Calculated properties

Task: estimate the DFT (r2SCAN) result for La₅AsS₄ [I4/mmm].
Answer: product of λ and the phonons' mean square energy 107 meV² and logarithmic mean energy of the phonons that couple in r2SCAN, with any correction for spin-orbit coupling 14.6 meV